ZnBiAlSeTe<sub>3</sub> (P1) / r²SCAN / conduction-band effective mass 0.30 m0
Mg<sub>3</sub>HgZn<sub>4</sub>S<sub>8</sub> (P3m1) / HSE06 / conduction-band effective mass 0.25 m0
MgSnO<sub>3</sub> (Cmcm) / TPSS / conduction-band effective mass 0.24 m0
Sb<sub>2</sub>SnTeSe<sub>4</sub> (P1) / r²SCAN (remark: doubtful) / conduction-band effective mass 0.87 m0
MgIn<sub>2</sub>SiO<sub>6</sub> (R-3), in the unit cell of MgY<sub>2</sub>SiO<sub>6</sub> / optB88-vdW / conduction-band effective mass 0.29 m0
C<sub>18</sub>H<sub>10</sub>S<sub>4</sub> (P-1), at a pressure of 2 GPa / r2SCAN+rVV10 / conduction-band effective mass 0.98 m0
Cd<sub>5</sub>Zn<sub>3</sub>S<sub>7</sub>Te (Cm) / r²SCAN / conduction-band effective mass 0.16 m0
Li<sub>2</sub>TlGaSe<sub>4</sub> (Aem2) / GGA-PBEsol / conduction-band effective mass 0.18 m0